Relaxed structures from a DFT study of the etch step (*Ge)2(*GeF)GeF + Br(g) → (*Ge)2GeBrF + *GeF• (Br• breaking the Ge-Ge dimer bond) on Ge(100)-(2×1), with one F on each dimer atom

They can include metastable forms and reference structures, such as a clean host or a free molecule. Learned potentials proposed many of the starting structures, and made any amorphous part.

A slab (F8Ge56H16), relaxed in r2SCAN+rVV10 with the first 32 atoms held:
80
Lattice="11.3135 0 0 0 11.3135 0 0 0 22.5" pbc="T T F"
H 3.677 0.849 6.007
H 9.331 0.846 6
H 4.808 1.98 6.007
H 10.467 1.982 6
H 0.846 3.674 6
H 6.505 3.677 6.007
H 1.982 4.811 6
H 7.637 4.808 6.007
H 3.674 6.503 6
H 9.334 6.505 6.007
H 4.811 7.639 6
H 10.465 7.637 6.007
H 0.849 9.334 6.007
H 6.503 9.331 6
H 1.98 10.465 6.007
H 7.639 10.467 6
Ge 2.828 0 6.937
Ge 8.485 0 6.937
Ge 0 2.828 6.937
Ge 5.657 2.828 6.937
Ge 2.828 5.657 6.937
Ge 8.485 5.657 6.937
Ge 0 8.485 6.937
Ge 5.657 8.485 6.937
Ge 1.414 1.414 8.352
Ge 7.071 1.414 8.352
Ge 4.243 4.243 8.352
Ge 9.899 4.243 8.352
Ge 1.414 7.071 8.352
Ge 7.071 7.071 8.352
Ge 4.243 9.899 8.352
Ge 9.899 9.899 8.352
Ge 11.296 0.017 9.758
Ge 2.811 2.846 9.758
Ge 8.503 2.811 9.758
Ge 0.018 5.639 9.758
Ge 5.639 5.674 9.758
Ge 2.846 8.468 9.758
Ge 8.468 8.502 9.758
Ge 5.674 11.296 9.758
Ge 4.242 1.414 11.101
Ge 7.071 4.242 11.101
Ge 9.899 7.071 11.101
Ge 1.414 9.899 11.101
Ge 9.899 1.414 11.235
Ge 1.414 4.243 11.236
Ge 4.243 7.071 11.235
Ge 7.071 9.899 11.235
Ge 2.828 0 12.479
Ge 5.657 2.828 12.479
Ge 8.485 5.656 12.479
Ge 0 8.485 12.48
Ge 8.486 0 12.684
Ge 0 2.828 12.685
Ge 2.829 5.657 12.685
Ge 5.657 8.485 12.685
Ge 1.467 1.361 14.013
Ge 7.019 1.467 14.012
Ge 4.296 4.19 14.013
Ge 9.847 4.295 14.012
Ge 7.124 7.018 14.013
Ge 1.362 7.123 14.013
Ge 9.953 9.846 14.013
Ge 4.19 9.952 14.012
Ge 5.136 0.522 15.248
Ge 3.351 2.306 15.248
Ge 7.964 3.349 15.248
Ge 6.18 5.134 15.248
Ge 10.792 6.178 15.248
Ge 9.007 7.963 15.248
Ge 2.307 9.007 15.248
Ge 0.523 10.791 15.248
F 5.572 0.086 16.867
F 2.917 2.742 16.868
F 8.399 2.912 16.868
F 5.746 5.567 16.87
F 11.226 5.74 16.868
F 8.57 8.397 16.868
F 2.743 8.572 16.868
F 0.086 11.227 16.868

A slab (F8Ge56H16), relaxed in r2SCAN+rVV10 with the first 32 atoms held:
80
Lattice="11.3135 0 0 0 11.3135 0 0 0 25" pbc="T T F"
H 3.677 0.849 6.007
H 9.331 0.846 6
H 4.808 1.98 6.007
H 10.467 1.982 6
H 0.846 3.674 6
H 6.505 3.677 6.007
H 1.982 4.811 6
H 7.637 4.808 6.007
H 3.674 6.503 6
H 9.334 6.505 6.007
H 4.811 7.639 6
H 10.465 7.637 6.007
H 0.849 9.334 6.007
H 6.503 9.331 6
H 1.98 10.465 6.007
H 7.639 10.467 6
Ge 2.828 0 6.937
Ge 8.485 0 6.937
Ge 0 2.828 6.937
Ge 5.657 2.828 6.937
Ge 2.828 5.657 6.937
Ge 8.485 5.657 6.937
Ge 0 8.485 6.937
Ge 5.657 8.485 6.937
Ge 1.414 1.414 8.352
Ge 7.071 1.414 8.352
Ge 4.243 4.243 8.352
Ge 9.899 4.243 8.352
Ge 1.414 7.071 8.352
Ge 7.071 7.071 8.352
Ge 4.243 9.899 8.352
Ge 9.899 9.899 8.352
Ge 11.296 0.018 9.758
Ge 2.811 2.846 9.758
Ge 8.502 2.811 9.758
Ge 0.018 5.639 9.758
Ge 5.639 5.674 9.758
Ge 2.846 8.468 9.758
Ge 8.468 8.503 9.758
Ge 5.674 11.296 9.758
Ge 4.242 1.414 11.101
Ge 7.071 4.242 11.101
Ge 9.899 7.071 11.101
Ge 1.414 9.899 11.1
Ge 9.899 1.414 11.235
Ge 1.414 4.243 11.235
Ge 4.242 7.071 11.235
Ge 7.071 9.899 11.235
Ge 2.828 0 12.48
Ge 5.657 2.828 12.479
Ge 8.485 5.657 12.479
Ge 0 8.485 12.48
Ge 8.485 0 12.684
Ge 0 2.828 12.684
Ge 2.828 5.657 12.684
Ge 5.657 8.485 12.684
Ge 1.467 1.361 14.012
Ge 7.018 1.467 14.012
Ge 4.295 4.19 14.012
Ge 9.847 4.296 14.011
Ge 7.124 7.018 14.012
Ge 1.362 7.124 14.012
Ge 9.952 9.847 14.012
Ge 4.19 9.952 14.012
Ge 5.135 0.522 15.247
Ge 3.35 2.306 15.247
Ge 7.964 3.351 15.246
Ge 6.179 5.134 15.247
Ge 10.792 6.179 15.247
Ge 9.007 7.963 15.247
Ge 2.306 9.007 15.248
Ge 0.522 10.792 15.248
F 5.568 0.088 16.868
F 2.916 2.739 16.868
F 8.398 2.918 16.867
F 5.746 5.567 16.868
F 11.226 5.746 16.868
F 8.573 8.397 16.868
F 2.74 8.574 16.869
F 0.088 11.225 16.869

A slab (BrF8Ge56H16), relaxed in r2SCAN+rVV10 with the first 32 atoms held:
81
Lattice="11.3135 0 0 0 11.3135 0 0 0 25" pbc="T T F"
H 3.677 0.849 6.007
H 9.331 0.846 6
H 4.808 1.98 6.007
H 10.467 1.982 6
H 0.846 3.674 6
H 6.505 3.677 6.007
H 1.982 4.811 6
H 7.637 4.808 6.007
H 3.674 6.503 6
H 9.334 6.505 6.007
H 4.811 7.639 6
H 10.465 7.637 6.007
H 0.849 9.334 6.007
H 6.503 9.331 6
H 1.98 10.465 6.007
H 7.639 10.467 6
Ge 2.828 0 6.937
Ge 8.485 0 6.937
Ge 0 2.828 6.937
Ge 5.657 2.828 6.937
Ge 2.828 5.657 6.937
Ge 8.485 5.657 6.937
Ge 0 8.485 6.937
Ge 5.657 8.485 6.937
Ge 1.414 1.414 8.352
Ge 7.071 1.414 8.352
Ge 4.243 4.243 8.352
Ge 9.899 4.243 8.352
Ge 1.414 7.071 8.352
Ge 7.071 7.071 8.352
Ge 4.243 9.899 8.352
Ge 9.899 9.899 8.352
Ge 11.289 0.017 9.762
Ge 2.823 2.843 9.763
Ge 8.492 2.81 9.758
Ge 0.028 5.635 9.763
Ge 5.637 5.674 9.767
Ge 2.843 8.463 9.754
Ge 8.466 8.504 9.761
Ge 5.668 11.306 9.767
Ge 4.254 1.433 11.13
Ge 7.066 4.237 11.109
Ge 9.901 7.072 11.09
Ge 1.411 9.892 11.089
Ge 9.881 1.411 11.232
Ge 1.442 4.244 11.241
Ge 4.249 7.088 11.24
Ge 7.072 9.902 11.235
Ge 5.657 2.859 12.544
Ge 8.469 5.667 12.475
Ge 11.304 8.485 12.478
Ge 2.829 11.298 12.465
Ge 8.462 0.001 12.709
Ge 0.006 2.825 12.66
Ge 2.852 5.674 12.722
Ge 5.674 8.47 12.713
Ge 1.445 1.336 13.96
Ge 9.886 4.328 13.963
Ge 7.046 6.907 14.032
Ge 1.362 7.143 14.021
Ge 9.916 9.813 14.008
Ge 4.202 9.964 14.013
Ge 7.014 1.477 14.068
Ge 4.318 4.23 14.111
Ge 0.5 10.78 15.248
Ge 5.104 0.536 15.302
Ge 3.279 2.289 15.274
Ge 8.125 3.304 15.277
Ge 10.792 6.193 15.253
Ge 8.94 7.902 15.252
Ge 2.31 9.027 15.253
Ge 6.141 4.771 15.78
F 6.177 6.238 16.73
F 2.525 2.626 16.799
F 8.799 2.723 16.766
F 11.222 5.71 16.861
F 8.598 8.412 16.87
F 2.733 8.578 16.872
F 0.08 11.242 16.862
F 5.514 11.299 16.892
Br 5.488 3.344 17.541

A slab (BrF8Ge56H16), relaxed in r2SCAN+rVV10 with the first 32 atoms held:
81
Lattice="11.3135 0 0 0 11.3135 0 0 0 25" pbc="T T F"
H 3.677 0.849 6.007
H 9.331 0.846 6
H 4.808 1.98 6.007
H 10.467 1.982 6
H 0.846 3.674 6
H 6.505 3.677 6.007
H 1.982 4.811 6
H 7.637 4.808 6.007
H 3.674 6.503 6
H 9.334 6.505 6.007
H 4.811 7.639 6
H 10.465 7.637 6.007
H 0.849 9.334 6.007
H 6.503 9.331 6
H 1.98 10.465 6.007
H 7.639 10.467 6
Ge 2.828 0 6.937
Ge 8.485 0 6.937
Ge 0 2.828 6.937
Ge 5.657 2.828 6.937
Ge 2.828 5.657 6.937
Ge 8.485 5.657 6.937
Ge 0 8.485 6.937
Ge 5.657 8.485 6.937
Ge 1.414 1.414 8.352
Ge 7.071 1.414 8.352
Ge 4.243 4.243 8.352
Ge 9.899 4.243 8.352
Ge 1.414 7.071 8.352
Ge 7.071 7.071 8.352
Ge 4.243 9.899 8.352
Ge 9.899 9.899 8.352
Ge 11.294 0.019 9.761
Ge 2.811 2.848 9.767
Ge 8.493 2.816 9.767
Ge 0.022 5.643 9.754
Ge 5.643 5.661 9.763
Ge 2.85 8.457 9.763
Ge 8.468 8.509 9.762
Ge 5.675 11.307 9.758
Ge 4.248 1.42 11.11
Ge 7.054 4.231 11.13
Ge 9.906 7.074 11.089
Ge 1.414 9.897 11.09
Ge 9.897 1.414 11.235
Ge 1.398 4.237 11.24
Ge 4.243 7.043 11.24
Ge 7.073 9.917 11.233
Ge 2.819 0.015 12.476
Ge 5.626 2.829 12.546
Ge 8.501 5.656 12.465
Ge 0 8.495 12.478
Ge 8.484 0.022 12.711
Ge 0.015 2.813 12.714
Ge 2.812 5.634 12.721
Ge 5.66 8.479 12.659
Ge 1.576 1.436 14.032
Ge 9.833 4.283 14.016
Ge 7.147 7.038 13.959
Ge 1.342 7.123 14.02
Ge 4.158 9.91 13.964
Ge 9.985 9.882 14.011
Ge 7.009 1.47 14.07
Ge 4.254 4.168 14.112
Ge 9.016 7.984 15.248
Ge 5.182 0.358 15.277
Ge 7.948 3.381 15.305
Ge 6.195 5.205 15.277
Ge 10.771 6.176 15.252
Ge 2.291 9.006 15.254
Ge 0.58 10.858 15.253
Ge 3.702 2.335 15.767
F 2.246 2.287 16.735
F 5.86 5.961 16.8
F 5.764 10.999 16.766
F 8.499 2.976 16.896
F 11.222 5.758 16.873
F 8.555 8.398 16.863
F 2.771 8.575 16.862
F 0.069 11.201 16.869
Br 5.139 3.001 17.522

A slab (BrF8Ge56H16), relaxed in r2SCAN+rVV10 with the first 32 atoms held:
81
Lattice="11.3135 0 0 0 11.3135 0 0 0 25" pbc="T T F"
H 3.677 0.849 6.007
H 9.331 0.846 6
H 4.808 1.98 6.007
H 10.467 1.982 6
H 0.846 3.674 6
H 6.505 3.677 6.007
H 1.982 4.811 6
H 7.637 4.808 6.007
H 3.674 6.503 6
H 9.334 6.505 6.007
H 4.811 7.639 6
H 10.465 7.637 6.007
H 0.849 9.334 6.007
H 6.503 9.331 6
H 1.98 10.465 6.007
H 7.639 10.467 6
Ge 2.828 0 6.937
Ge 8.485 0 6.937
Ge 0 2.828 6.937
Ge 5.657 2.828 6.937
Ge 2.828 5.657 6.937
Ge 8.485 5.657 6.937
Ge 0 8.485 6.937
Ge 5.657 8.485 6.937
Ge 1.414 1.414 8.352
Ge 7.071 1.414 8.352
Ge 4.243 4.243 8.352
Ge 9.899 4.243 8.352
Ge 1.414 7.071 8.352
Ge 7.071 7.071 8.352
Ge 4.243 9.899 8.352
Ge 9.899 9.899 8.352
Ge 11.298 0.016 9.769
Ge 2.818 2.84 9.774
Ge 8.515 2.798 9.773
Ge 0.004 5.643 9.763
Ge 5.636 5.677 9.761
Ge 2.842 8.471 9.766
Ge 8.473 8.496 9.774
Ge 5.67 11.31 9.763
Ge 4.265 1.427 11.135
Ge 7.071 4.242 11.086
Ge 9.886 7.048 11.135
Ge 1.416 9.897 11.114
Ge 1.382 4.229 11.214
Ge 4.239 7.075 11.233
Ge 7.085 9.931 11.214
Ge 9.911 1.402 11.257
Ge 5.717 2.838 12.531
Ge 8.476 5.596 12.531
Ge 0.003 8.47 12.505
Ge 2.843 11.311 12.505
Ge 8.456 0.024 12.733
Ge 11.289 2.858 12.733
Ge 2.788 5.648 12.662
Ge 5.666 8.526 12.662
Ge 1.46 1.359 14.013
Ge 4.234 4.159 13.956
Ge 1.365 7.103 14.031
Ge 7.155 7.079 13.955
Ge 4.21 9.949 14.031
Ge 9.954 9.853 14.013
Ge 7.153 1.613 14.099
Ge 9.699 4.159 14.099
Ge 5.207 0.557 15.226
Ge 5.583 5.731 15.227
Ge 10.756 6.105 15.226
F 9.976 1.337 15.303
Ge 3.357 2.282 15.263
Ge 9.032 7.957 15.263
Ge 2.304 9.01 15.288
Ge 0.525 10.788 15.266
F 4.391 6.922 15.734
Ge 8.758 2.555 15.94
F 5.613 0.138 16.864
F 2.938 2.781 16.873
F 11.176 5.7 16.864
F 8.533 8.375 16.873
F 0.218 11.096 16.943
F 2.638 8.675 16.95
Br 6.476 4.838 17.151

A slab (BrF8Ge56H16, net moment 1 μB), relaxed in r2SCAN+rVV10 with the first 32 atoms held:
81
Lattice="11.3135 0 0 0 11.3135 0 0 0 25" pbc="T T F"
H 3.677 0.848 6.007
H 9.331 0.846 6
H 4.808 1.98 6.007
H 10.467 1.982 6
H 0.846 3.674 6
H 6.505 3.677 6.007
H 1.982 4.811 6
H 7.637 4.808 6.007
H 3.674 6.503 6
H 9.334 6.505 6.007
H 4.811 7.639 6
H 10.465 7.637 6.007
H 0.848 9.334 6.007
H 6.503 9.331 6
H 1.98 10.465 6.007
H 7.639 10.467 6
Ge 2.828 0 6.937
Ge 8.485 0 6.937
Ge 0 2.828 6.937
Ge 5.657 2.828 6.937
Ge 2.828 5.657 6.937
Ge 8.485 5.657 6.937
Ge 0 8.485 6.937
Ge 5.657 8.485 6.937
Ge 1.414 1.414 8.352
Ge 7.071 1.414 8.352
Ge 4.243 4.243 8.352
Ge 9.899 4.243 8.352
Ge 1.414 7.071 8.352
Ge 7.071 7.071 8.352
Ge 4.243 9.899 8.352
Ge 9.899 9.899 8.352
Ge 11.297 0.016 9.765
Ge 2.824 2.839 9.759
Ge 8.513 2.8 9.759
Ge 0.004 5.643 9.754
Ge 5.631 5.683 9.755
Ge 2.841 8.473 9.761
Ge 8.474 8.49 9.76
Ge 5.67 11.309 9.754
Ge 4.257 1.421 11.131
Ge 7.07 4.243 11.075
Ge 9.893 7.056 11.131
Ge 1.414 9.9 11.116
Ge 1.403 4.237 11.2
Ge 4.237 7.077 11.238
Ge 7.076 9.911 11.201
Ge 9.904 1.409 11.252
Ge 2.838 0 12.5
Ge 5.696 2.86 12.499
Ge 8.454 5.618 12.499
Ge 0 8.475 12.5
Ge 2.789 5.652 12.649
Ge 5.661 8.525 12.649
Ge 0.019 2.836 12.678
Ge 8.477 11.295 12.679
Ge 1.462 1.358 14.022
Ge 7.029 1.467 14.008
Ge 4.234 4.166 13.957
Ge 9.847 4.284 14.008
Ge 1.374 7.12 14.032
Ge 7.148 7.08 13.957
Ge 4.193 9.939 14.032
Ge 9.956 9.852 14.022
Ge 5.149 0.521 15.239
Ge 5.592 5.722 15.225
Ge 10.793 6.165 15.239
Ge 3.35 2.291 15.255
Ge 9.022 7.963 15.255
Ge 2.308 9.006 15.267
Ge 0.529 10.784 15.256
F 9.887 1.425 15.436
Ge 8.619 2.695 15.461
F 4.42 6.894 15.807
F 5.624 0.136 16.866
F 2.953 2.785 16.871
F 11.178 5.69 16.866
F 8.529 8.361 16.871
F 2.63 8.683 16.936
F 0.216 11.097 16.931
Br 6.542 4.772 17.11

A slab (F8Ge56H16), relaxed in r2SCAN+rVV10 with the first 32 atoms held:
80
Lattice="11.3135 0 0 0 11.3135 0 0 0 27.5" pbc="T T F"
H 3.677 0.849 6.007
H 9.331 0.846 6
H 4.808 1.98 6.007
H 10.467 1.982 6
H 0.846 3.674 6
H 6.505 3.677 6.007
H 1.982 4.811 6
H 7.637 4.808 6.007
H 3.674 6.503 6
H 9.334 6.505 6.007
H 4.811 7.639 6
H 10.465 7.637 6.007
H 0.849 9.334 6.007
H 6.503 9.331 6
H 1.98 10.465 6.007
H 7.639 10.467 6
Ge 2.828 0 6.937
Ge 8.485 0 6.937
Ge 0 2.828 6.937
Ge 5.657 2.828 6.937
Ge 2.828 5.657 6.937
Ge 8.485 5.657 6.937
Ge 0 8.485 6.937
Ge 5.657 8.485 6.937
Ge 1.414 1.414 8.352
Ge 7.071 1.414 8.352
Ge 4.243 4.243 8.352
Ge 9.899 4.243 8.352
Ge 1.414 7.071 8.352
Ge 7.071 7.071 8.352
Ge 4.243 9.899 8.352
Ge 9.899 9.899 8.352
Ge 11.296 0.017 9.758
Ge 2.811 2.846 9.758
Ge 8.502 2.811 9.758
Ge 0.018 5.64 9.758
Ge 5.639 5.674 9.758
Ge 2.845 8.467 9.758
Ge 8.468 8.503 9.758
Ge 5.674 11.296 9.758
Ge 4.243 1.414 11.1
Ge 7.07 4.242 11.1
Ge 9.899 7.071 11.101
Ge 1.413 9.899 11.101
Ge 9.9 1.414 11.235
Ge 1.414 4.243 11.235
Ge 4.242 7.071 11.235
Ge 7.071 9.899 11.235
Ge 2.828 0 12.478
Ge 5.656 2.829 12.479
Ge 8.484 5.657 12.478
Ge 11.312 8.485 12.481
Ge 8.485 0 12.684
Ge 0 2.829 12.684
Ge 2.828 5.657 12.684
Ge 5.655 8.485 12.684
Ge 1.468 1.362 14.011
Ge 7.018 1.467 14.012
Ge 4.295 4.19 14.013
Ge 9.847 4.297 14.012
Ge 7.123 7.019 14.011
Ge 1.362 7.124 14.013
Ge 9.951 9.848 14.013
Ge 4.189 9.952 14.012
Ge 5.135 0.522 15.247
Ge 3.351 2.306 15.247
Ge 7.962 3.352 15.245
Ge 6.179 5.135 15.246
Ge 10.791 6.179 15.248
Ge 9.006 7.963 15.248
Ge 2.305 9.008 15.247
Ge 0.522 10.792 15.248
F 5.568 0.088 16.868
F 2.915 2.737 16.868
F 8.395 2.919 16.867
F 5.745 5.569 16.867
F 11.223 5.743 16.869
F 8.572 8.396 16.869
F 2.739 8.575 16.869
F 0.09 11.225 16.869

A slab (BrF8Ge56H16), relaxed in r2SCAN+rVV10 with the first 32 atoms held:
81
Lattice="11.3135 0 0 0 11.3135 0 0 0 27.5" pbc="T T F"
H 3.677 0.849 6.007
H 9.331 0.846 6
H 4.808 1.98 6.007
H 10.467 1.982 6
H 0.846 3.674 6
H 6.505 3.677 6.007
H 1.982 4.811 6
H 7.637 4.808 6.007
H 3.674 6.503 6
H 9.334 6.505 6.007
H 4.811 7.639 6
H 10.465 7.637 6.007
H 0.849 9.334 6.007
H 6.503 9.331 6
H 1.98 10.465 6.007
H 7.639 10.467 6
Ge 2.828 0 6.937
Ge 8.485 0 6.937
Ge 0 2.828 6.937
Ge 5.657 2.828 6.937
Ge 2.828 5.657 6.937
Ge 8.485 5.657 6.937
Ge 0 8.485 6.937
Ge 5.657 8.485 6.937
Ge 1.414 1.414 8.352
Ge 7.071 1.414 8.352
Ge 4.243 4.243 8.352
Ge 9.899 4.243 8.352
Ge 1.414 7.071 8.352
Ge 7.071 7.071 8.352
Ge 4.243 9.899 8.352
Ge 9.899 9.899 8.352
Ge 11.289 0.017 9.762
Ge 2.823 2.843 9.763
Ge 8.492 2.81 9.758
Ge 0.028 5.635 9.763
Ge 5.637 5.674 9.767
Ge 2.843 8.463 9.754
Ge 8.466 8.504 9.761
Ge 5.668 11.306 9.767
Ge 4.254 1.433 11.13
Ge 7.066 4.237 11.109
Ge 9.901 7.071 11.09
Ge 1.411 9.892 11.089
Ge 9.881 1.411 11.232
Ge 1.442 4.244 11.241
Ge 4.249 7.088 11.24
Ge 7.072 9.902 11.235
Ge 5.657 2.859 12.545
Ge 8.469 5.667 12.475
Ge 11.304 8.485 12.478
Ge 2.829 11.298 12.465
Ge 8.462 0.001 12.709
Ge 0.006 2.825 12.66
Ge 2.852 5.674 12.722
Ge 5.674 8.47 12.713
Ge 1.445 1.336 13.96
Ge 9.886 4.328 13.963
Ge 7.046 6.906 14.032
Ge 1.362 7.143 14.021
Ge 9.916 9.813 14.008
Ge 4.202 9.964 14.013
Ge 7.014 1.477 14.068
Ge 4.318 4.23 14.111
Ge 0.5 10.78 15.248
Ge 5.104 0.536 15.302
Ge 3.279 2.289 15.274
Ge 8.125 3.304 15.277
Ge 10.792 6.193 15.253
Ge 8.94 7.902 15.253
Ge 2.31 9.027 15.253
Ge 6.141 4.771 15.78
F 6.177 6.238 16.73
F 2.525 2.626 16.799
F 8.799 2.723 16.766
F 11.222 5.71 16.861
F 8.598 8.412 16.87
F 2.733 8.578 16.872
F 0.08 11.242 16.862
F 5.514 11.299 16.892
Br 5.488 3.344 17.541

A slab (BrF8Ge56H16), relaxed in r2SCAN+rVV10 with the first 32 atoms held:
81
Lattice="11.3135 0 0 0 11.3135 0 0 0 27.5" pbc="T T F"
H 3.677 0.849 6.007
H 9.331 0.846 6
H 4.808 1.98 6.007
H 10.467 1.982 6
H 0.846 3.674 6
H 6.505 3.677 6.007
H 1.982 4.811 6
H 7.637 4.808 6.007
H 3.674 6.503 6
H 9.334 6.505 6.007
H 4.811 7.639 6
H 10.465 7.637 6.007
H 0.849 9.334 6.007
H 6.503 9.331 6
H 1.98 10.465 6.007
H 7.639 10.467 6
Ge 2.828 0 6.937
Ge 8.485 0 6.937
Ge 0 2.828 6.937
Ge 5.657 2.828 6.937
Ge 2.828 5.657 6.937
Ge 8.485 5.657 6.937
Ge 0 8.485 6.937
Ge 5.657 8.485 6.937
Ge 1.414 1.414 8.352
Ge 7.071 1.414 8.352
Ge 4.243 4.243 8.352
Ge 9.899 4.243 8.352
Ge 1.414 7.071 8.352
Ge 7.071 7.071 8.352
Ge 4.243 9.899 8.352
Ge 9.899 9.899 8.352
Ge 11.294 0.019 9.761
Ge 2.811 2.848 9.767
Ge 8.493 2.816 9.767
Ge 0.022 5.643 9.754
Ge 5.643 5.661 9.763
Ge 2.851 8.457 9.763
Ge 8.468 8.509 9.762
Ge 5.675 11.307 9.758
Ge 4.248 1.42 11.11
Ge 7.054 4.231 11.13
Ge 9.906 7.074 11.089
Ge 1.414 9.897 11.09
Ge 9.897 1.414 11.235
Ge 1.398 4.237 11.24
Ge 4.243 7.043 11.241
Ge 7.074 9.917 11.233
Ge 2.819 0.015 12.476
Ge 5.627 2.829 12.546
Ge 8.501 5.656 12.465
Ge 0 8.495 12.479
Ge 8.484 0.022 12.711
Ge 0.015 2.813 12.714
Ge 2.812 5.634 12.721
Ge 5.66 8.48 12.659
Ge 1.575 1.436 14.031
Ge 9.833 4.283 14.015
Ge 7.147 7.039 13.958
Ge 1.342 7.123 14.021
Ge 4.158 9.911 13.964
Ge 9.985 9.882 14.011
Ge 7.009 1.471 14.07
Ge 4.254 4.168 14.112
Ge 9.017 7.984 15.248
Ge 5.182 0.358 15.278
Ge 7.948 3.382 15.305
Ge 6.195 5.205 15.276
Ge 10.771 6.175 15.252
Ge 2.291 9.006 15.254
Ge 0.58 10.858 15.252
Ge 3.704 2.338 15.769
F 2.246 2.294 16.733
F 5.858 5.961 16.8
F 5.763 10.999 16.766
F 8.499 2.977 16.896
F 11.222 5.757 16.873
F 8.555 8.398 16.863
F 2.772 8.575 16.863
F 0.07 11.201 16.869
Br 5.14 3 17.525

A slab (BrF8Ge56H16), relaxed in r2SCAN+rVV10 with the first 32 atoms held:
81
Lattice="11.3135 0 0 0 11.3135 0 0 0 27.5" pbc="T T F"
H 3.677 0.849 6.007
H 9.331 0.846 6
H 4.808 1.98 6.007
H 10.467 1.982 6
H 0.846 3.674 6
H 6.505 3.677 6.007
H 1.982 4.811 6
H 7.637 4.808 6.007
H 3.674 6.503 6
H 9.334 6.505 6.007
H 4.811 7.639 6
H 10.465 7.637 6.007
H 0.849 9.334 6.007
H 6.503 9.331 6
H 1.98 10.465 6.007
H 7.639 10.467 6
Ge 2.828 0 6.937
Ge 8.485 0 6.937
Ge 0 2.828 6.937
Ge 5.657 2.828 6.937
Ge 2.828 5.657 6.937
Ge 8.485 5.657 6.937
Ge 0 8.485 6.937
Ge 5.657 8.485 6.937
Ge 1.414 1.414 8.352
Ge 7.071 1.414 8.352
Ge 4.243 4.243 8.352
Ge 9.899 4.243 8.352
Ge 1.414 7.071 8.352
Ge 7.071 7.071 8.352
Ge 4.243 9.899 8.352
Ge 9.899 9.899 8.352
Ge 11.298 0.016 9.769
Ge 2.818 2.84 9.774
Ge 8.515 2.798 9.773
Ge 0.004 5.643 9.763
Ge 5.636 5.677 9.761
Ge 2.842 8.471 9.766
Ge 8.473 8.496 9.774
Ge 5.67 11.31 9.763
Ge 4.265 1.427 11.135
Ge 7.071 4.242 11.086
Ge 9.886 7.048 11.135
Ge 1.416 9.897 11.114
Ge 1.382 4.229 11.214
Ge 4.239 7.075 11.233
Ge 7.085 9.931 11.214
Ge 9.911 1.402 11.257
Ge 5.717 2.838 12.531
Ge 8.476 5.596 12.531
Ge 0.003 8.47 12.505
Ge 2.843 11.311 12.505
Ge 8.456 0.024 12.733
Ge 11.289 2.858 12.733
Ge 2.788 5.648 12.662
Ge 5.666 8.526 12.662
Ge 1.46 1.359 14.013
Ge 4.234 4.159 13.956
Ge 1.365 7.103 14.031
Ge 7.155 7.079 13.955
Ge 4.21 9.949 14.031
Ge 9.954 9.853 14.013
Ge 7.153 1.613 14.099
Ge 9.699 4.159 14.099
Ge 5.207 0.557 15.226
Ge 5.583 5.731 15.227
Ge 10.756 6.105 15.226
F 9.976 1.337 15.303
Ge 3.357 2.282 15.263
Ge 9.032 7.957 15.263
Ge 2.304 9.01 15.288
Ge 0.525 10.788 15.266
F 4.391 6.922 15.734
Ge 8.758 2.555 15.94
F 5.613 0.138 16.864
F 2.938 2.781 16.873
F 11.176 5.7 16.864
F 8.533 8.375 16.873
F 0.218 11.096 16.943
F 2.638 8.675 16.95
Br 6.476 4.838 17.151

A slab (BrF8Ge56H16, net moment 1 μB), relaxed in r2SCAN+rVV10 with the first 32 atoms held:
81
Lattice="11.3135 0 0 0 11.3135 0 0 0 27.5" pbc="T T F"
H 3.677 0.848 6.007
H 9.331 0.846 6
H 4.808 1.98 6.007
H 10.467 1.982 6
H 0.846 3.674 6
H 6.505 3.677 6.007
H 1.982 4.811 6
H 7.637 4.808 6.007
H 3.674 6.503 6
H 9.334 6.505 6.007
H 4.811 7.639 6
H 10.465 7.637 6.007
H 0.848 9.334 6.007
H 6.503 9.331 6
H 1.98 10.465 6.007
H 7.639 10.467 6
Ge 2.828 0 6.937
Ge 8.485 0 6.937
Ge 0 2.828 6.937
Ge 5.657 2.828 6.937
Ge 2.828 5.657 6.937
Ge 8.485 5.657 6.937
Ge 0 8.485 6.937
Ge 5.657 8.485 6.937
Ge 1.414 1.414 8.352
Ge 7.071 1.414 8.352
Ge 4.243 4.243 8.352
Ge 9.899 4.243 8.352
Ge 1.414 7.071 8.352
Ge 7.071 7.071 8.352
Ge 4.243 9.899 8.352
Ge 9.899 9.899 8.352
Ge 11.297 0.016 9.765
Ge 2.824 2.839 9.759
Ge 8.513 2.8 9.759
Ge 0.004 5.643 9.754
Ge 5.631 5.683 9.755
Ge 2.841 8.473 9.761
Ge 8.474 8.49 9.76
Ge 5.67 11.309 9.754
Ge 4.257 1.421 11.131
Ge 7.07 4.243 11.075
Ge 9.893 7.056 11.131
Ge 1.414 9.9 11.116
Ge 1.403 4.237 11.2
Ge 4.237 7.077 11.238
Ge 7.076 9.911 11.201
Ge 9.904 1.409 11.252
Ge 2.838 0 12.5
Ge 5.696 2.86 12.499
Ge 8.454 5.618 12.499
Ge 0 8.475 12.5
Ge 2.789 5.652 12.649
Ge 5.661 8.525 12.649
Ge 0.019 2.836 12.678
Ge 8.477 11.295 12.679
Ge 1.462 1.358 14.022
Ge 7.029 1.467 14.008
Ge 4.234 4.166 13.957
Ge 9.847 4.284 14.008
Ge 1.374 7.12 14.032
Ge 7.148 7.08 13.957
Ge 4.193 9.939 14.032
Ge 9.956 9.852 14.022
Ge 5.149 0.521 15.239
Ge 5.591 5.722 15.225
Ge 10.793 6.165 15.239
Ge 3.35 2.291 15.255
Ge 9.022 7.963 15.255
Ge 2.308 9.006 15.267
Ge 0.529 10.784 15.256
F 9.887 1.425 15.436
Ge 8.619 2.695 15.461
F 4.42 6.894 15.807
F 5.624 0.136 16.866
F 2.953 2.785 16.871
F 11.178 5.69 16.866
F 8.529 8.361 16.871
F 2.63 8.683 16.936
F 0.216 11.097 16.931
Br 6.542 4.772 17.11
